r²SCAN molecular dynamics predicts that one impact of a neutral 5 eV H atom on rearranged form of bare β-Si3N4(0001) (incident along the normal, on a line that passes 1.78 Å from N 0.8 Å below the top and 0.46 Å from Si 1.9 Å below the top, slab at 0 K, depths below the host's highest atom, negative above it) (remark: one trajectory, not a mean) has a kinetic energy (KE) of the substrate atoms at a simulation time of 12.6 fs of 0.32 eV, a kinetic energy (KE) of the substrate atoms at a simulation time of 14.8 fs of 0.26 eV, a kinetic energy (KE) of the substrate atoms at a simulation time of 16.9 fs of 0.20 eV, a kinetic energy (KE) of the substrate atoms at a simulation time of 19 fs of 0.17 eV, a kinetic energy (KE) of the substrate atoms at a simulation time of 23.3 fs of 0.19 eV and a kinetic energy (KE) of the substrate atoms at a simulation time of 25.4 fs of 0.22 eV.
r²SCAN molecular dynamics gives one impact of a neutral 50 eV Ar atom on pristine copper (111) surface (incidence angle 75° from the surface normal, impact parameters 1.68 and 0.98 Å to two top-layer Cu atoms, slab at 0 K, depth measured from the topmost host atom, positive inward) (remark: one trajectory, not a mean) a kinetic energy (KE) of the substrate atoms at a simulation time of 25.9 fs of 0.00 eV, a kinetic energy (KE) of the substrate atoms at a simulation time of 30.1 fs of 0.00 eV, a kinetic energy (KE) of the substrate atoms at a simulation time of 59.7 fs of 0.14 eV, a kinetic energy (KE) of the substrate atoms at a simulation time of 74.4 fs of 0.82 eV, a kinetic energy (KE) of the substrate atoms at a simulation time of 85.8 fs of 1.46 eV and a kinetic energy (KE) of the substrate atoms at a simulation time of 115.9 fs of 0.62 eV.
r²SCAN molecular dynamics predicts that one impact of a neutral 50 eV Ar atom on Si(111):H (one H per top Si atom) after exchange of 5.2 H per nm² for Cl (perpendicular impact on a slab at 0 K, lateral offsets of 1.16 Å from Cl lying 2.0 Å above the uppermost host atom and 1.16 Å from Si lying 0.1 Å below it, depth positive below that atom) (remark: one trajectory, not a mean) has a kinetic energy (KE) of the substrate atoms at a simulation time of 0.8 fs of 0.00 eV, a kinetic energy (KE) of the substrate atoms at a simulation time of 5 fs of 0.00 eV, a kinetic energy (KE) of the substrate atoms at a simulation time of 9.2 fs of 0.00 eV, a kinetic energy (KE) of the substrate atoms at a simulation time of 13.5 fs of 0.18 eV, a kinetic energy (KE) of the substrate atoms at a simulation time of 18.1 fs of 2.54 eV and a kinetic energy (KE) of the substrate atoms at a simulation time of 19.1 fs of 3.77 eV.